DFT results

* VMoS2Te2 (P3m1), neutral interstitial H atom, 24-atom cell, from the pure elements: DFT-LDA (remark: doubtful: it includes the strain energy of another functional's geometry) formation energy E_f -0.5 eV
* Nb2Hf2C2PN (I4/mmm), neutral P monovacancy, 32-atom cell, from the pure elements: r2SCAN meta-GGA formation energy E_f -0.4 eV
* Al6As5Sb (P3m1), neutral As monovacancy (site 2 of 5), 36-atom cell, from the pure elements: GGA-PBE formation energy E_f 3.5 eV
* YCeAg2Se4 (C2/m), neutral Ce monovacancy, 32-atom cell, from the pure elements: GGA-PBEsol formation energy E_f 3.1 eV
* ZnMgO2 (P-4m2), neutral O monovacancy, 32-atom cell, from the pure elements: rev-vdW-DF2 (remark: doubtful: it includes the strain energy of another functional's geometry) formation energy E_f 5.0 eV
* Sc5N4P (R-3m), neutral Sc monovacancy (site 2 of 3), 30-atom cell, from the pure elements: PET-OMat-S (machine-learned potential) formation energy E_f 5.7 eV
* CaScPt4 (F-43m), neutral Pt-on-Sc antisite, 24-atom cell, from the pure elements: r2SCAN meta-GGA formation energy E_f 2.5 eV
* TiPtSi (Pnma), neutral Pt-on-Si antisite, 24-atom cell, from the pure elements: PET-OMat-S (machine-learned potential) formation energy E_f 1.4 eV
* NbTaHfC3 (P3m1), neutral interstitial H atom, 24-atom cell, from the pure elements: GGA-PBEsol formation energy E_f 1.4 eV
* zinc-blende CdSe, neutral Se monovacancy, 32-atom cell, Se-rich: rSCAN (remark: doubtful: it includes the strain energy of another functional's geometry) formation energy E_f 3.3 eV
* PdSeS (P21/c), neutral S-on-Se antisite, 24-atom cell, from the pure elements: r²SCAN+rVV10 (remark: doubtful: it includes the strain energy of another functional's geometry) formation energy E_f -0.2 eV
* GeSi6 (Cm), neutral Ge monovacancy (site 1 of 2), 42-atom cell, Si-rich: r2SCAN meta-GGA formation energy E_f 3.8 eV